KBeSbSe3 (P21/m)
functional: HSE06 hybrid DFT
calculated band gap: 2.06 eV

PuCuFrSe3 (Cmcm)
functional: r2SCAN+rVV10
calculated band gap: 0.23 eV

bcc platinum
functional: r2SCAN meta-GGA
absorption of a small sphere in water (400 to 700 nm): 13 μm²/μm³
absorption of a small sphere in water (700 to 1350 nm): 1.5 μm²/μm³

hafnium dioxide (HfO2) (Pca2_1)
functional: HSE06 hybrid DFT
calculated least direct gap: 6.33 eV
calculated band gap with spin-orbit coupling: 6.05 eV
calculated least direct gap with spin-orbit coupling: 6.32 eV
lab value: HfO2 (phase not stated): smallest direct gap = 5.9 eV, band gap = 5.9 eV

Sn4Ru (I4/mmm)
functional: r2SCAN meta-GGA
permittivity at 633 nm (ε1): 8.3
permittivity at 633 nm (ε2): 19

Sr4N2HI (R-3m)
functional: r2SCAN meta-GGA
calculated least direct gap: 2.28 eV
calculated band gap with spin-orbit coupling: 2.27 eV

AuVNb6 (Cmmm)
functional: r2SCAN meta-GGA
states at the Fermi level: 0.90 per eV per atom

Mg3(AsO4)2·8H2O (C2/m)
functional: r2SCAN+rVV10
hole density of states mass: 12 m_e
effective density of valence states at 300 K: 1.1e+21 per cm³
distance to the next valence band: 0.01 eV

SrCaAl4 (F-43m)
functional: r2SCAN meta-GGA
permittivity at 633 nm (ε1): -6.6
permittivity at 633 nm (ε2): 15

TiPuRbBr6 (C2/c)
functional: r2SCAN+U
formation energy: -1.82 eV/atom

CaSrI4 (P2/m)
functional: r2SCAN+rVV10 shifted to the HSE06 gap
onset of direct absorption at 1 per μm: 5.23 eV
calculated onset above band gap: 0.73 eV
onset of direct absorption at 10 per μm: 5.42 eV
direct absorption at 589 nm: 0.00 per μm
efficiency of an ideal solar cell 0.5 μm thick by direct absorption: 0.0 %

LiC2HO4·H2O (P1)
functional: r2SCAN meta-GGA
electrons per atom (filled shells, H 1s): 0.4
band centre from the valence band top (filled shells, H 1s): -7.10 eV
electrons per atom (filled shells, C 2p): 1.9
band centre from the valence band top (filled shells, C 2p): -6.34 eV
electrons per atom (filled shells, O 2p): 4.8
band centre from the valence band top (filled shells, O 2p): -3.50 eV